Computed values

## amorphous InGaZnO4 (a-InGaZnO4), In atom (bonded to 6 O; 2.42 Å from the defect) at interstitial H (charge -1; as a hydroxyl; nearest metals Zn at 2.3 Å, In at 2.4 Å, Zn at 2.4 Å, Zn at 2.5 Å and Zn at 2.8 Å)
r²SCAN results
remark: not checked against measurements; a learned potential made the glass; it may ionize in a larger cell; metals trap two of the electrons, and in HSE06 such forms are almost never as stable as charge +1; includes a lasting rearrangement of the glass; without the cell's charged background, about 0.2 eV higher per unit of positive charge; with the core hole its sign may differ
initial-state indium 1s core-electron binding energy minus its mean value in the film without defects: -0.22 eV
initial-state indium 1s core-electron binding energy minus that of the same atom without the defect: 0.34 eV